Within DFT-HSE06, ordered Mg0.5Zn0.5Se (I-42d, no. 122) is found to have a calculated minimum direct band gap of 3.01 eV.